Simulation summary

1. monoclinic HfO2 in P21/c, Lu on Hf's site next to Y on Hf's site, charge -1, spin 1/2, about C1 symmetry, nucleus: O with 3 Hf at 2.05 to 2.16 Å, 2.65 Å from the atom with the most spin: r2SCAN on HSE06 geometries (remark: this charge is never the stable one) ¹⁷O nuclear quadrupole coupling e²Qq/h -1.81 MHz, spin density integrated over the atom's Voronoi cell 0.108 electrons